HSE06 on r2SCAN geometries gives an O atom (bonded to 1 In, 1 Ga and 2 Zn at 1.94 to 2.24 Å) in amorphous In-Ga-Zn oxide (In:Ga:Zn = 3:1:2) (defect-free, quenched sample 1) (remark: such values missed their lab check; a learned potential made the glass) a C_Q(¹⁷O) of 3.03 MHz.
PBEsol ΔSCF on r2SCAN+rVV10 geometries predicts that a Si atom (in C4H12NSi; bonded to 2 H and N, and to O of the surface) of the adsorbed product of the step O-H* + SiH2(NHtBu)2 → O-SiH2(NHtBu)* + tBuNH2 on a-SiO2 (4.1 OH/nm²) (adsorption density 0.69 nm⁻²) (remark: not checked against measurements; one small patch, and a learned potential made the glass; the surface is metastable, as it has a lower form; the product may have lower forms) has a core-level Si 2p3/2 binding-energy shift (relative to Si bonded to 2 H and 2 N in gaseous SiH2(NHtBu)2) of 1.13 eV.
binary-encounter-Bethe (BEB) theory on Hartree-Fock orbitals with an ωB97M-V threshold gives gaseous InH3(PH3) (name: trihydrido(phosphine)indium) (remark: not checked against measurements) an electron-impact TICS at 70 eV of 10.2 Å², an electron-impact TICS at 100 eV of 9.66 Å², an electron-impact TICS at 200 eV of 7.50 Å², an electron-impact TICS at 500 eV of 4.41 Å² and an electron-impact TICS at 1000 eV of 2.69 Å².
HSE06 hybrid DFT predicts that the point defect V_{Si} in zircon (O4SiZr) (charge -1, spin 1/2, about C1 symmetry, nucleus: Si with 4 O at 1.62 to 1.63 Å, 2.94 Å from the atom with the most spin) (remark: the state is in doubt) has a N↑ − N↓ in the atom's Voronoi cell of 0.000 electrons.
HSE06 hybrid DFT predicts that the Ge_{Si}-O_{N} complex in beta-N4Si3 (charge 0, spin 1/2, on the N site with 3 Si at a mean 1.73 Å, about Cs symmetry, nucleus: N with 2 Si at 1.72 Å and 1 Ge at 1.84 Å, 1.84 Å from the atom with the most spin) (remark: this charge is never the stable one) has a smallest-magnitude principal value of the ¹⁴N hyperfine tensor of 4.70 MHz, a ¹⁴N HFC principal value Aii (second largest in magnitude) of 4.71 MHz, a ¹⁴N hyperfine A-tensor eigenvalue with the largest absolute value of 27.9 MHz and a core-polarization correction to the ¹⁴N Fermi-contact hyperfine coupling of -7.49 MHz.
HSE06 hybrid DFT predicts that Zn-Nb co-doped wurtzite GaN with 33.3% Zn and 16.7% Nb on the cation sites (no applied stress, one SQS realization with cell contents Ga24Zn16Nb8N48) (remark: this method missed its lab check) has a calculated VBM–CBM gap (counting any defect levels) of 2.00 eV.
r2SCAN+rVV10 gives a shorted capacitor of wurtzite Al0.67Sc0.33N (0001) between Pt(111) electrodes (8 cation planes thick, ordered alloy with zigzag chains of the rarer cation, fcc Pt strained to fit the film, abrupt single-domain model, with Al in place of all the outermost cations at its top interface, polarized toward the top interface) (remark: not checked against measurements) an out-of-plane polarization change ΔPz from the layered hexagonal phase to the film-center structure at zero field of 105.9 μC/cm2, a D at the film center of 106.4 μC/cm2, an out-of-plane strain εzz in the middle of the film (vs. bulk at the same in-plane lattice constants) of 0.0 % and a mean bulk cation–anion polar displacement along the out-of-plane direction of 0.50 angstrom.
ωB97X-D3(BJ) predicts that the vapor-phase abstraction reaction of VOCl3 with hydrogen atoms producing VOCl2 and HCl has a Δ‡S at 298 K and 1 bar (doublet PES, referenced to separated reactants) of -73.1 J/(mol K) and a ZPE(TS) − ΣZPE(isolated reactants) for the doublet path of 1.9 kJ mol⁻¹.